formula & system & method & remark & shortest Cu-O distance from the solute [Å] & shortest Cu-Si distance from the solute [Å] & shortest Cu-Co distance from the solute [Å] & Q$_{Bader}$(Cu solute) [e] & site volume of the Cu solute from Voronoi tessellation [Å3] \\
\hline
Cu in place of Co at the B20 CoSi(001) ∥ O-terminated α-quartz SiO$_2$(0001) coincidence interface & most energetically favourable site, 1 impurity atom per 1.54 nm², cell matching 8:7, misorientation 0°, strain on SiO$_2$ 2.9%/1.8% & DFT-r2SCAN & an idealized interface, with no sites tried inside the SiO2; the partner has distorted; r2SCAN probably overstates its magnetism; the host has moments that may be an artifact; the interface was relaxed in a higher electronic state & 2.30 & 2.37 & 2.57 & 0.13 & 15.0 \\